First-principles data

| Crystal | Space group | Functional | Share of the lattice thermal conductivity that is tunnelling between modes in r2SCAN+U at 300 K [%] | Mean width of the phonons, as a share of their frequency, in r2SCAN+U at 300 K [%] |
|---|---|---|---|---|
| MoO7P2 | C2 | Boltzmann equation in r²SCAN+U | 3.02 | 1.7 |